Simulation summary

We ran r2SCAN+rVV10 on the reaction O-GaEt2* + H2O2 → O-GaEt(OOH)* + C2H6 (co-reactant's ligand exchange; following O-H* + GaEt3 → O-GaEt2* + C2H6; the grafted Ga is bonded to one O and one OH of the surface) on α-cristobalite SiO2(101) with 4.9 single silanols per nm² (1.63 nm² cell) (remark: not checked against measurements; includes a rearrangement of the surface) and found that its pre-reaction adsorption energy (negative = energetically favorable) is -0.88 eV.